{"formula": "cation-anion co-doped m-ZrO2 (P21/c), V on 12.5% of cation sites, N on 6.25% of anion sites", "case": "no applied stress, one SQS realization with cell contents Zr28V4O60N4", "xc": "HSE", "direction-averaged clamped-strain static permittivity": 20.8, "minimum principal value of the static relative permittivity tensor at fixed strain": 17.4, "median principal value of the static relative permittivity tensor, constant strain": 21.8, "largest principal static dielectric constant at fixed strain": 23.2}
{"formula": "gas-phase reaction Si(CH3)3(N(C(CH3)(NCH(CH3)2))(CH(CH3)2)) → Si(CH3)3(NHCH(CH3)2) + CH3CH(CH3)NCCH2", "xc": "r2SCAN-D4//PBE0-D3(BJ)", "remark": "not checked against measurements", "enthalpy of reaction at 298 K [kJ mol⁻¹]": 113.6}